DFT results

Formula; Symmetry; Method; Remark; Calculated energy gap [eV]; lab value
Ce2N2S; P-3m1; HSE06; -; 2.00; -
Y2MnO2Se2; C2/m; HSE06; -; 2.84; -
PmAg2PuO6; R-3; HSE06; 4f levels left out; 2.37; -
Mn2(BO3)F; #62; HSE06; -; 4.02; -
BaSbI; #63; HSE06; -; 0.00; -
Ca3YSc3Te8; #166; HSE06; -; 0.00; -
Mo2N3; #8; r²SCAN; -; 0.00; -
BaNiSi; #64; HSE06; -; 0.00; -
Mg3In2Sn3; #5; HSE06; -; 0.00; -
TmPdAs; Pnma; HSE06; 4f levels left out; 0.00; -
HfO2; Pca21; HSE06; -; 6.09; HfO2 (phase not stated): band gap = 5.68 eV (approximate value)
Ba5Pd2AlO11; Pnma; HSE06; -; 0.72; -